Within spin-polarised G₀W₀@HSE06 (with r2SCAN+U's spin-orbit coupling added), monoclinic VFeLa$_{2}$O$_{6}$ in C2/m (start: HSE06) is found to have a HSE06+G0W0 band gap with spin-orbit coupling of 0.84 eV, an exchange splitting of the conduction band minimum from G0W0 on top of HSE06 including spin-orbit coupling of 0.73 eV and an E(lowest empty d) − E$_{CBM}$ (G₀W₀/HSE06 + SOC) of 0.00 eV.
MoSbO4 in I41md was studied in r2SCAN+U, where its maximum on-site magnetic moment equals 1.68 Bohr magnetons, its net magnetization equals 0.00 T and its min(E$_{non}$-FM) − E$_{FM}$ equals -39 meV per magnetic atom.